DFT results

At the ωB97M-V//ωB97X-D3(BJ) level, the reactant complex of the gas-phase protolysis WO(CH3O)Cl3 + CH3OH → WO(CH3O)2Cl2 + HCl (singlet) (remark: not checked against measurements) shows a ΔH(298 K) relative to separated reactants of -73.9 kJ mol⁻¹.